Computed values

According to DFT (PBEsol), the band of the Si-O stretch of OH bonded to Si (one mode per cell) at the reacting site after the step O-SiMe3* + MgCp2 → O-Mg(C5H5)* + Si(C5H5)Me3 (earlier: SiMe3(NMe2) binds at O-H and loses NMe2 as HNMe2) on α-cristobalite SiO2(101) with 4.9 single silanols per nm² (1.6 nm² cell) (remark: such values missed their lab check in r2SCAN+rVV10; the product may have lower forms) has an ω_harm of 903 1/cm. At the r2SCAN+rVV10 level, one Hf atom on free-standing monolayer 1H-MoSe2 with O in place of one Se of the upper face (remark: this method missed its lab check; the highest hop lies on one face, not in the crossing) shows an E_TS − E_free atom for penetration through the sheet of -2.60 eV, a transition-state energy of through-layer migration, bulk hafnium as reference of 4.09 eV and a ΔE_TS for passing through the sheet (ref. adatom on pristine sheet) of -0.28 eV. At the optB88-vdW//rev-vdW-DF2 level, the reaction Hf(cyclo[CCHCHCHCH])Cp(NH)Cl* → Hf(cyclo[CCHCHCHCH])(NH)Cl* + (Cp)* on Hf/N-terminated HfN(100) (remark: this method puts whole depositions too far uphill) shows a reaction energy at infinite separation of the adsorbed species of -0.38 eV. According to r2SCAN-D4/SMD//B3LYP-D4 with 12 explicit outer waters, the aqueous equilibrium [Ce(H2O)8]³⁺ + P2O7⁴⁻ ⇌ [Ce(P2O7)(H2O)6]⁻ + 2 H2O (ligand, in any protonation state: pyrophosphate) (remark: the same calculation in ωB97M-V/SMD missed its lab check; the method's mean absolute error on like measurements is 2.9 log units; Ce's f orbital was held fixed, which can move it by several kJ/mol) has a base-10 logarithm of the binding constant K at 25 °C of 15.2.